OH- and NH-terminated β-Si3N4(0001) (6.0 OH/nm², 6.0 NH/nm²), reaction O-H* + MoCl5 → O-MoCl4* + HCl at a full inhibitor layer of (dimethylamino)trimethylsilane (bound by SiMe3(NMe2) + H* → SiC3H9* + C2H7N; 2.0 per nm²), less one molecule per cell,, in-plane cell area 1.50 nm²; optB88-vdW//r²SCAN+rVV10 (remark: not checked against measurements; from a constrained structure, not a true saddle; the slab has a lower form); apparent activation energy relative to the separated reactants: -0.39 eV; ΔE‡ (from the adsorbed state): 1.07 eV; change in transition-state energy on inhibition, inhibited minus uninhibited, most favourable site on each surface: -0.37 eV
gaseous MoBr2, name: molybdenum dibromide; ωB97X-D3(BJ); distance between the central Mo atom and a coordinating Br atom: 2.404 Å; θ_Br-Mo-Br: 130 deg